r2SCAN+rVV10 run on β-Si₃N₄ (space group P6₃/m, No. 176) finished: highest AO figure of merit for longitudinal acoustic waves = 0.44 10⁻¹⁵ s³/kg, maximum Brillouin figure of merit n⁷p²/(ρv) = 2.84 10⁻⁹ m² s/kg, dn_avg/dP = -1.17 10⁻³ per GPa, maximum stress-optic constant C = 3.10 per TPa
r2SCAN+rVV10 run on GdPt₃Si (space group P4mm, No. 99), (111) face finished: γ_surf = 1.62 J m-2
DFT-r2SCAN run on Nb₅Si₃ (space group I4/mcm, No. 140), (112) face finished: work function = 3.66 eV
r2SCAN, from the optical spectrum run on TaNiB (space group Cmcm, No. 63) finished: Drude plasma frequency = 3.63 eV